Formula	Case	Theory	Remark	Result
the reaction AlCl2F* → AlCl2* + F* on Al-terminated NiAl(100)	-	optB88-vdW//rev-vdW-DF2	this method puts whole depositions too far uphill	reaction energy (each species adsorbed separately) 0.14 eV
cleavage of cyclo[CH(SiH3)CHCHCHCH]* to cyclo[CH(SiH2)CHCHCHCH]* + H* on HfSi(210), Si termination, with axis lengths b < c < a	-	RPBE//rev-vdW-DF2	not checked against measurements	reaction energy (each species adsorbed separately) 0.46 eV
the reaction CH3CH(CH2)NC(CH3)NCH(CH3)CH3* → CH3CH(CH2)NC(CH2)NCH(CH3)CH3* + H* on Ni/Si-terminated NiSi(010) (axes b < a < c)	-	rev-vdW-DF2	not checked against measurements; the surface itself rearranges	reaction energy (each species adsorbed separately) -0.23 eV
α-Al2O3(0001) slab with a fluorinated surface holding 15.3 F per nm²	ligand transfer F* + SiFCl3 → Cl* + SiF2Cl2, which hands Cl to a top Al atom (originally bonded to 3 O and 3 F), 1.37 nm² surface cell	RPBE//r2SCAN+rVV10	not checked against measurements; a surface atom is also pulled from its site	reaction energy (from the separated reactants to the adsorbed products, before desorption) 2.27 eV
the reaction SiH3CH3* → SiH2CH3* + H* on Si-terminated Mo3Si(110) precovered with 17.7 F per nm²	1.35 nm² cell	r2SCAN+rVV10//rev-vdW-DF2	not checked against measurements; the surface itself rearranges; the layer rearranges into a higher form than its reference, and a lower one may exist; an adsorbed state may be short-lived	reaction energy (each species adsorbed separately) 1.57 eV
otherwise clean GaAs(111)B-2×2	reaction C(CH3)3* → H* + CH2C(CH3)2(g) (β-hydride elimination; the group's β H atom goes to the As atom that bore the alkyl) at two atoms of one trimer (As-C(CH3)3 and bare As), 1.66 nm² surface cell	r2SCAN+rVV10	not checked against measurements; other bonds change too; the initial surface has a lower form	reaction energy (to the separated products) 1.02 eV; reaction energy (to the adsorbed products, before desorption) 0.69 eV
the reaction CH3OH* → CH2OH* + H* on Rh(211) precovered with 2.8 CH2CHCH2 per nm²	1.07 nm² cell	optB88-vdW//rev-vdW-DF2	not checked against measurements	reaction energy (each species adsorbed separately) 0.07 eV
the reaction Al(CH3)3* → Al(CH3)2* + CH3* on Al-terminated RuAl(100) precovered with 1.9 dmbd per nm²	1.61 nm² cell, dmbd: 2,3-dimethylbutadiene	rev-vdW-DF2	this method puts whole depositions too far uphill; the program warned about an electronic state	reaction energy (each species adsorbed separately) -0.12 eV